| Formula | Symmetry | System | Method | Remark | Result |
|---|---|---|---|---|---|
| SrPtAs₂ | P2/m | - | PET-OMAD-S (machine-learned potential) | - | ΔHf -0.8 eV per atom |
| Ba₄Pd₄Te₃Se | Imm2 | biaxial ε∥ = +2%, (010) plane | r2SCAN+SOC | doubtful: the gap is so narrow that the bands may be crossed or inverted | calculated smallest direct gap 0.111 eV |